First-principles data

ordered Hg0.75Cd0.25S0.5Se0.5 (Cmm2), on the lattice of Hg3ZnS2Se2 by TASK → computed minimum direct energy gap 0.604 eV
GeSi6C7 (I-4m2), on the lattice of SnSi6C7 by DFT-HSE06 → computed minimum direct energy gap 2.369 eV
ordered Mg0.4Cd0.6Se (R-3m), on the lattice of Mg2Cd3S5 by GW (G0W0@r2SCAN) → computed minimum direct energy gap 1.358 eV
copper(I) dicyanamide (CuC2N3) (Cmcm), +2% biaxial strain in the (001) plane by r2SCAN+D3(BJ) → computed minimum direct energy gap 2.587 eV
Sn6SiO8 (F-43m) by DFT-HSE06 → computed minimum direct energy gap 2.566 eV
ferroelectric lithium niobate (R3c), +1% biaxial strain in the (11-20) plane, other dimensions held by GW (G0W0@HSE06) → computed minimum direct energy gap 5.707 eV [experimental value: unstrained LiNbO3 (R3c): smallest direct gap = 4.0 eV (single crystal, 298 K, direct transition)]
Al4CN2O (I-42m) by DFT-r2SCAN → computed minimum direct energy gap 3.036 eV
ordered In0.8Al0.2P0.8As0.2 (Imm2), +3% biaxial strain in the (010) plane by DFT-PBEsol → computed minimum direct energy gap 0.342 eV
ordered Hg0.25Mg0.75Se0.75Te0.25 (P3m1), +2.4% biaxial strain in the (11-20) plane by DFT-HSE06 → computed minimum direct energy gap 1.022 eV, strain energy Es 6.930 meV per atom, mean in-plane stress σ∥ (positive = tensile) 1.639 GPa
K2TlVSe4 (I-42m), at 0.5 GPa by DFT-HSE06 → computed minimum direct energy gap 2.186 eV
ordered Na0.5Li0.5Se (P-6m2) by HISS (remark: doubtful) → computed minimum direct energy gap 1.681 eV
YInGe2O7 (C2) by vdW-DF-C09 → computed minimum direct energy gap 2.880 eV